First-principles data

| formula | symmetry | system | functional | remark | result |
|---|---|---|---|---|---|
| TiMo2Si3C6 | P3m1, no. 156 | - | PBEsol | - | density of states within about 0.4 eV of the Fermi level 0.320 states/eV per atom |
| CaPt3CuB | P6/mmm, no. 191 | with the lattice vectors of CaNi3CuB | PBEsol | - | density of states within about 0.4 eV of the Fermi level 0.238 states/eV per atom |
| Zr5GaSn2 | I4/mcm, no. 140 | - | PBEsol | - | density of states within about 0.4 eV of the Fermi level 0.947 states/eV per atom |
| Si6C5Sn | P3m1 | at 1 GPa | GFN1-xTB (tight binding) | - | density of states within about 0.4 eV of the Fermi level 0.271 states/eV per atom |
| Y6As5S | C2/m | +3% biaxial strain in the (001) plane | PBEsol | - | density of states within about 0.4 eV of the Fermi level 0.177 states/eV per atom; energy relative to the unstrained cell 18.13 meV/atom; mean in-plane stress, positive in tension 4.177 GPa |
| YbFe2Ge2 | I4/mmm, no. 139 | nonmagnetic calculation | r²SCAN-L | - | density of states within about 0.4 eV of the Fermi level 1.117 states/eV per atom; energy relative to the ferromagnetic start 289.9 meV per Fe atom |
| Sc7BiO4S8 | I4mm, no. 107 | - | PBEsol | doubtful: the average over energy may be far from the value at the Fermi level itself, and can even change the other way | density of states within about 0.4 eV of the Fermi level 0.159 states/eV per atom |
| Si3C2Ge | Cm, no. 8 | biaxially strained by +1.5% in the (001) plane | PBEsol | - | density of states within about 0.4 eV of the Fermi level 0.137 states/eV per atom; energy relative to the unstrained cell 4.507 meV/atom; mean in-plane stress, positive in tension 3.814 GPa |
| MgTi2O4 | Cmcm, no. 63 | biaxially strained by -3% in the (001) plane | r2SCAN | - | density of states within about 0.4 eV of the Fermi level 0.391 states/eV per atom; energy relative to the unstrained cell 24.73 meV/atom; mean in-plane stress, positive in tension -13.69 GPa |
| Nb3ReS6Se2 | Imm2 | - | r²SCAN+D3(BJ) | - | density of states within about 0.4 eV of the Fermi level 0.390 states/eV per atom |
| Zr3TiTa6Si8 | P1, no. 1 | - | r2SCAN | - | density of states within about 0.4 eV of the Fermi level 0.347 states/eV per atom |
| MgPd2Zn | P4/mmm, no. 123 | ordered, space group P4/mmm, 33% unlike pairs | MS0 | doubtful: the k-mesh, or the interpolation on it, may be too coarse | density of states within about 0.4 eV of the Fermi level 0.341 states/eV per atom |
| Ag6PO5Br | F-43m, no. 216 | - | vdW-DF | - | density of states within about 0.4 eV of the Fermi level 0.471 states/eV per atom |
| TiFe2In | P4/mmm, no. 123 | 90-degree spiral spin configuration | PBEsol | - | density of states within about 0.4 eV of the Fermi level 1.132 states/eV per atom; largest spin moment on one atom 0.479 μB; energy relative to the parallel start 8.633 meV per Fe atom |
| Hf2TiVO8 | Pmm2 | -1.6% uniaxial strain along [010] | PBEsol | - | density of states within about 0.4 eV of the Fermi level 0.245 states/eV per atom; spin polarisation near the Fermi level 85.23 %; largest spin moment on one atom 0.934 μB; energy relative to the unstrained cell 2.536 meV/atom; uniaxial stress, positive in tension -3.902 GPa |
| Zr3Ti3C2N4 | Pmm2, no. 25 | ε_[010] = -1.2%, uniaxial | PBEsol | - | density of states within about 0.4 eV of the Fermi level 0.324 states/eV per atom; energy relative to the unstrained cell 2.650 meV/atom; uniaxial stress, positive in tension -6.553 GPa |
| Pt3Ir2Al | Cmmm, no. 65 | - | HISS | - | density of states within about 0.4 eV of the Fermi level 0.600 states/eV per atom |
| Y8AsP3Sb4 | I4/mmm, no. 139 | - | HSE06 | - | density of states within about 0.4 eV of the Fermi level 0.076 states/eV per atom |
| Mn2CoPd9 | P4/mmm, no. 123 | - | r2SCAN | - | density of states within about 0.4 eV of the Fermi level 0.744 states/eV per atom; spin polarisation near the Fermi level -27.28 %; largest spin moment on one atom 4.080 μB |
| IrCo3Ni | Imm2, no. 44 | biaxially strained by +2% in the (010) plane | PBEsol | - | density of states within about 0.4 eV of the Fermi level 1.339 states/eV per atom; largest spin moment on one atom 1.636 μB; energy relative to the unstrained cell 9.188 meV/atom; mean in-plane stress, positive in tension 6.317 GPa |
| Ti3NbAl8 | Cm, no. 8 | - | rMS-RPBEl | - | density of states within about 0.4 eV of the Fermi level 0.425 states/eV per atom |
| C2H4Sb4 | P21/c | +2% biaxial strain in the (010) plane | rVV10 | - | density of states within about 0.4 eV of the Fermi level 0.182 states/eV per atom; energy relative to the unstrained cell 2.247 meV/atom; mean in-plane stress, positive in tension 0.935 GPa |
| ZrTiTa2Nb4Ge4 | Pmm2, no. 25 | - | r2SCAN | - | density of states within about 0.4 eV of the Fermi level 0.457 states/eV per atom |
| MnAu7 | Fm-3m, no. 225 | with the lattice vectors of MnRh7 | HSE06 | - | density of states within about 0.4 eV of the Fermi level 0.255 states/eV per atom; largest spin moment on one atom 4.323 μB |
| NbPt3S8 | P-3m1, no. 164 | biaxially strained by +3.6% in the (0001) plane | GFN1-xTB (tight binding) | doubtful: it relaxed to a cell whose proportions differ from the given one's by over 8% | density of states within about 0.4 eV of the Fermi level 0.637 states/eV per atom; energy relative to the unstrained cell 12.08 meV/atom; mean in-plane stress, positive in tension 3.214 GPa |
| HfZr3P4 | P3m1, no. 156 | - | r2SCAN | - | density of states within about 0.4 eV of the Fermi level 0.297 states/eV per atom; energy relative to the P-3m1 order -1.155 meV/atom |
| Ta2Pd2GeSi | Pmc21, no. 26 | - | PBEsol+SOC | - | density of states within about 0.4 eV of the Fermi level 0.534 states/eV per atom |
| VW3Se8 | Imm2, no. 44 | - | rev-vdW-DF2 | - | density of states within about 0.4 eV of the Fermi level 0.344 states/eV per atom |
| TaWS2Se2 | P-3m1, no. 164 | - | HLE17 | - | density of states within about 0.4 eV of the Fermi level 0.375 states/eV per atom |
| Zr3PdSi3 | C2/m, no. 12 | (001)-plane biaxial strain: +4.5%, cell clamped out of plane | N12 | - | density of states within about 0.4 eV of the Fermi level 0.511 states/eV per atom |
| MgCo2AsP | Fmm2, no. 42 | chemically ordered, Fmm2 | HISS | - | density of states within about 0.4 eV of the Fermi level 0.128 states/eV per atom; spin polarisation near the Fermi level 61.29 %; largest spin moment on one atom 1.555 μB |
| Hf8V3CrIr4 | Pm-3m, no. 221 | - | PBEsol | - | density of states within about 0.4 eV of the Fermi level 0.854 states/eV per atom; spin polarisation near the Fermi level -50.40 %; largest spin moment on one atom 1.523 μB |